Computed values

- orthorhombic Ni5Al3 (Cmmm, #65), -1% isotropic strain within the (100) plane: EAM (force field) energy relative to the unstrained cell 0.988 meV/atom, mean in-plane stress, positive in tension -1.490 GPa
- BaLa2ZrO6 (R3): GGA-PBEsol mean electron mass 0.59 electron masses
- orthorhombic Al3In2NAs4 (Imm2, #44): MACE-MPA-0 (machine-learned potential) volume 22 Å³ per atom
- monoclinic TiNbSi2 (C2/m, #12): HSE (remark: doubtful: it includes the strain energy of another functional's geometry) energy of formation -0.5 eV per atom
- tetragonal AgCuAlGaTe4 (I-4, #82): LDA transverse speed of sound in a polycrystal 1.956 km/s, elastic Debye temperature 215.2 K
- orthorhombic Hf4Nb4MgIn (Cmmm, #65): HSE computed band gap 0.0 eV
- La2Ag2SiGa (P3m1): PET-OMat-S (machine-learned potential) elastic constant C44 24.44 GPa, Poisson's ratio (Hill average) 0.342, longitudinal speed of sound in a polycrystal 3.683 km/s, transverse speed of sound in a polycrystal 1.803 km/s, elastic Debye temperature 207.9 K
- triclinic Li2MgPbSe3S (P1, #1): PET-OMAD-S (machine-learned potential) energy of formation -0.8 eV per atom
- trigonal RbNaTeCl6 (P312, #149): PET-MAD-S 1.6 (machine-learned potential) (remark: without LO-TO splitting) top optical phonon 275 cm⁻¹
- orthorhombic TaVIr2O8 (Immm, #71): AM05 net moment 0.1 μB per atom
- hexagonal Y3NiCu2Al3 (P-62m, #189): r²SCAN resistivity at 300 K 35 μΩ cm
- tetragonal Hf2Al (I4/mcm, #140), fixed Hf2Si cell: HSE computed band gap 0.0 eV